InMe3 adsorbed on bare monoclinic HfO2(-111), coverage 0.76 per nm², intact | r²SCAN+rVV10 (remark: not checked against measurements) | electronic adsorption energy ΔE_ads, exothermic negative: -1.58 eV
CuAl2 (I4/mcm), Ru on Al's site | DFT (PBEsol) (remark: not checked against measurements) | relative formation energy of Ru (most stable site = 0) under extreme Cu-rich conditions, at which a native defect forms at no energy cost: 0.46 eV | relative formation energy of Ru (most stable site = 0) under extreme Al-rich conditions, at which a native defect forms at no energy cost: 1.79 eV | formation energy relative to the most stable Ru site, at the midpoint of the chemical potential range: 1.12 eV